First-principles data

According to the study of a defect (r2SCAN+rVV10, against HSE06's band edges), a $\mathrm{H_{i}}$ center in arsenic selenide (As$_{2}$Se$_{3}$) in C2/m has a defect formation energy at mid-gap under the most favorable growth conditions of 1.35 eV.
According to DFT (r2SCAN), a (011) slab of PdTi$_{15}$Sn$_{4}$O$_{40}$ in P$\bar{1}$ has an E$_{surf}$ of 1.10 J/m^2.
At the r2SCAN+rVV10 level, Cs$_{5}$La$_{2}$Th$_{10}$Ga$_{30}$ in P6/mmm shows a K$_{0}$ of 23 GPa.
At the DFT (PBEsol) level, TaV$_{2}$Ge$_{2}$C$_{2}$ in P$\bar{3}$m1 shows a K$_{0}$ of 193 GPa.
At the a fit to the RPA's screening (on r2SCAN's bands) level, copper thiophosphate (Cu$_{3}$PS$_{4}$) in I$\bar{4}$2m shows a screening wave vector of 1.32 Å⁻¹.
According to DFT (r2SCAN), Na$_{4}$GeNb$_{2}$TeO$_{12}$ in C2/m has a G-modulus of 82 GPa and an E of 202 GPa.
According to DFT (r2SCAN), Pd$_{4}$Al$_{3}$Ge in Im$\bar{3}$m has a formation enthalpy of -0.68 eV/atom.
According to DFT (r2SCAN), Pb3SnO6 in R3 has a crystal density of 9.58 g cm⁻³, an energy above the lowest-energy combination of other phases of 69 meV atom⁻¹ and a cohesive energy (E$_{coh}$) of 4.18 eV/atom.
At the hybrid DFT (HSE06) level, ZnBe$_{2}$S$_{3}$ in Fdd2 shows a formation enthalpy of -1.10 eV/atom.
According to DFT (r2SCAN), K$_{6}$W$_{2}$O$_{9}$ in Fm$\bar{3}$m has a G-modulus of 11 GPa and an E of 28 GPa.
At the DFT (r2SCAN) level, Li$_{3}$InV$_{2}$O$_{8}$ in R3 shows a magnetic moment per atom of 0.00 μB per atom.
According to DFT (r2SCAN), the (100) surface of PbMg8Hf7F48 in Fm-3m (remark: may be polar) has an E$_{surf}$ of 0.62 J/m^2.
At the DFT (r2SCAN) level, a (101) slab of Cd$_{2}$PCl in I$\bar{4}$2d (remark: perhaps lowered by a distortion) shows an E$_{surf}$ of 0.40 J/m^2.
At the DFT (r2SCAN) level, a (21$\bar{3}$0) slab of Zr$_{3}$Nb$_{2}$Ga$_{3}$B in P6$_{3}$/mcm shows a work function φ of 4.48 eV.
At the DFT (r2SCAN) level, Mg2SiO4 in Pmma shows a magnetic moment per atom of 0.00 μB per atom.
At the r2SCAN+rVV10 level, CaMgTeSe in P6$_{3}$mc shows a crystal density of 4.35 g cm⁻³, an energy above the lowest-energy combination of other phases of 56 meV atom⁻¹ and a cohesive energy (E$_{coh}$) of 3.95 eV/atom.